Crystal, Space group, Theory, Result
AuIrSe2, "R-3m, No. 166", r²SCAN + SOC, spin-orbit-induced spin splitting in the valence band 0.00 meV; linear spin-splitting coefficient for holes 0.00 eV Å; conduction band spin-splitting energy 0.00 meV; spin-splitting parameter α of the conduction band 0.00 eV Å
C12H20N2OSi, "P21, No. 4", r²SCAN + SOC, spin-orbit-induced spin splitting in the valence band 0.00 meV; conduction band spin-splitting energy 0.00 meV
KMgAsI6, "P312, No. 149", r²SCAN + SOC, spin-orbit-induced spin splitting in the valence band 150 meV; conduction band spin-splitting energy 79 meV
PbCd2HfO6, "R3, No. 146", r²SCAN + SOC, spin-orbit-induced spin splitting in the valence band 20 meV; linear spin-splitting coefficient for holes 0.07 eV Å; conduction band spin-splitting energy 0.00 meV
C3H6O2, "P21/c, No. 14", r²SCAN + SOC, spin-orbit-induced spin splitting in the valence band 0.00 meV; linear spin-splitting coefficient for holes 0.00 eV Å; conduction band spin-splitting energy 0.00 meV; spin-splitting parameter α of the conduction band 0.00 eV Å
BaP8, "P-1, No. 2", r²SCAN + SOC, spin-orbit-induced spin splitting in the valence band 0.00 meV; linear spin-splitting coefficient for holes 0.00 eV Å; conduction band spin-splitting energy 0.00 meV; spin-splitting parameter α of the conduction band 0.00 eV Å
KCaPO4, "Pnma, No. 62", r²SCAN + SOC, spin-orbit-induced spin splitting in the valence band 0.00 meV; linear spin-splitting coefficient for holes 0.00 eV Å; conduction band spin-splitting energy 0.00 meV; spin-splitting parameter α of the conduction band 0.00 eV Å
Ag2In2GeO6, C2/m, r²SCAN + SOC, spin-orbit-induced spin splitting in the valence band 0.00 meV; linear spin-splitting coefficient for holes 0.00 eV Å; conduction band spin-splitting energy 0.00 meV; spin-splitting parameter α of the conduction band 0.00 eV Å
Li4CaBi2, "R-3m, No. 166", r²SCAN + SOC, spin-orbit-induced spin splitting in the valence band 0.00 meV; linear spin-splitting coefficient for holes 0.00 eV Å; conduction band spin-splitting energy 0.00 meV; spin-splitting parameter α of the conduction band 0.00 eV Å
BaP, "P-62m, No. 189", r²SCAN + SOC, spin-orbit-induced spin splitting in the valence band 0.00 meV; conduction band spin-splitting energy 0.00 meV
Fr2TlTaO4, Imm2, r²SCAN + SOC, spin-orbit-induced spin splitting in the valence band 27 meV; conduction band spin-splitting energy 9 meV
ulexite (NaCaB5O6(OH)6·5H2O), -, r²SCAN + SOC, spin-orbit-induced spin splitting in the valence band 0.00 meV; linear spin-splitting coefficient for holes 0.00 eV Å; conduction band spin-splitting energy 0.00 meV; spin-splitting parameter α of the conduction band 0.00 eV Å
FrAgGeO3, "C2/m, No. 12", r²SCAN + SOC, spin-orbit-induced spin splitting in the valence band 0.00 meV; linear spin-splitting coefficient for holes 0.00 eV Å; conduction band spin-splitting energy 0.00 meV; spin-splitting parameter α of the conduction band 0.00 eV Å
La5C2I9, "P-1, No. 2", r²SCAN + SOC, spin-orbit-induced spin splitting in the valence band 0.00 meV; linear spin-splitting coefficient for holes 0.00 eV Å; conduction band spin-splitting energy 0.00 meV; spin-splitting parameter α of the conduction band 0.00 eV Å
C5H6BrClN4, C2/c, r²SCAN + SOC, spin-orbit-induced spin splitting in the valence band 0.00 meV; linear spin-splitting coefficient for holes 0.00 eV Å; conduction band spin-splitting energy 0.00 meV; spin-splitting parameter α of the conduction band 0.00 eV Å
Ge2TeSe, "Pmc21, No. 26", r²SCAN + SOC, spin-orbit-induced spin splitting in the valence band 220 meV; linear spin-splitting coefficient for holes 1.1 eV Å; conduction band spin-splitting energy 21 meV